Calculated properties

Pt3Al [I4/mcm], r2SCAN structure
functional: PBEsol + Boltzmann transport with a constant mean free path
remark: the same calculation in r2SCAN missed its lab check; the lattice has imaginary phonons at 295 K in one or more functionals; the mean Hall coefficient's sign depends on the scattering that is assumed
weak-field ordinary Hall coefficient at 295 K with the magnetic field along the a axis: -0.755 ×10⁻¹⁰ m³/C
weak-field ordinary Hall constant at 295 K for a c-axis field (positive if hole-like): 0.664 ×10⁻¹⁰ m³/C
ordinary Hall coefficient R0 in the weak-field limit at 295 K, averaged over directions (negative for electron-like carriers): -0.282 ×10⁻¹⁰ m³/C

Mo(CH2CHCH2)Cp(CO)2 adsorbed on Mo(110) precovered with 4.6 O per nm², 1.75 nm² cell
functional: rev-vdW-DF2
remark: this method missed its lab check on clean surfaces
adsorption energy (negative values indicate binding): -4.64 eV

hydrogenated amorphous silicon nitride (SiN:H) with 20% H (modelled as Si44N62H26), one Ar atom
functional: rev-vdW-DF2 on r2SCAN+rVV10 geometries
remark: not checked against measurements; the glass is a bond-switching model
median permeation barrier over 5 cells (highest point on the lowest-barrier path through the glass, relative to the free gas): 3.11 eV
median migration energy Em of 5 model cells (deepest site to the peak of the lowest-barrier path across the glass): 2.58 eV

the reaction CHNH2* → CNH2* + H* on Si-terminated MnP-type RhSi(011) (axes b < a < c)
functional: rev-vdW-DF2
remark: this method missed its lab check
activation barrier relative to the adsorbed reactant: 1.45 eV